Computed values

We ran r2SCAN on titanium molybdenum nitride (TiMoN$_2$) (space group P$\bar{3}$m1, no. 164) (in the ZrMoN$_2$ lattice) and found that its average electron speed at the Fermi level is 3.205 10⁵ m/s.
We ran RPBE on L12 Pt3In (space group Pm-3m) and found that its average electron speed at the Fermi level is 4.033 10⁵ m/s.